DFT results

compound  space group  case  functional  result
ordered Ge0.5Si0.5O2  P-42_1m  +1.5% uniaxial strain along [001]  HSE06@PBE  calculated minimum direct energy gap 4.778 eV
Ti2ScNaO6  I-42m  -  PBEsol  calculated bandgap 2.08 eV
AlBCTe  P3m1  -  LDA  calculated bandgap 0.00 eV
Bi3Li2NaS6  C2/m  +1.5% biaxial strain in the (010) plane  HSE06  calculated bandgap 2.11 eV
Ga2InN3  I-4m2  -1% biaxial strain in the (001) plane  CHGNet 0.3.0 (machine-learned potential)  lowest Γ-point phonon frequency excluding acoustic modes (imaginary reported as negative) 102.3 cm^-1
InSbNP  P3m1  +1% biaxial strain in the (0001) plane  PBE+D3(BJ)  strain energy E_s 2.682 meV/atom; direction-averaged in-plane stress σ_ip (positive for tension) 1.922 GPa
Si6C5Ge  Pmm2  -  PBEsol  electronic DOS in a window of about ±0.4 eV centered on the Fermi energy 0.082 states/eV per atom
PtCoFe  I4mm  on the lattice of FeCoNi  LDA  electronic DOS in a window of about ±0.2 eV centered on the Fermi energy 1.591 states/eV per atom; mean Fermi velocity ⟨v_F⟩ 2.944 10⁵ m/s; spin polarisation in the vicinity of the Fermi level 24.74 %; maximum local spin moment 0.853 Bohr magnetons
Cd5SSe2Te2  R3m  +1% uniaxial strain along [0001]  Stillinger-Weber (force field)  strain energy E_s 0.702 meV/atom; uniaxial stress (+ tensile, − compressive) 0.766 GPa
monoclinic HfO2  P2_1/c  +2.4% biaxial strain in the (001) plane, other dimensions held  PBE  effective mass of electrons 1.48 m₀
B2 AuMg  Pm-3m  +2.4% uniaxial strain along [001]  revPBE+D3(BJ)  electronic DOS in a window of about ±0.2 eV centered on the Fermi energy 0.274 states/eV per atom; mean Fermi velocity ⟨v_F⟩ 13.51 10⁵ m/s; strain energy E_s 1.081 meV/atom; uniaxial stress (+ tensile, − compressive) 1.212 GPa
Fe2CoPd3Ni2  Pmmm  +3% biaxial strain in the (100) plane  LDA  total magnetic moment per atom 1.22 μB per atom